## Ti3NbRu (R3m)
SCAN results
remark: doubtful: it includes the strain energy of another functional's geometry
mixing energy relative to Ti4Ru and Nb4Ru in the R-3m structure: -4.990 meV/atom

## RuNb2Ti2 (R-3m, #166)
MS0 results
remark: doubtful: the cell and its end members may not have kept one structure
mixing energy relative to Ti4Ru and Nb4Ru in the R-3m structure: 61.18 meV/atom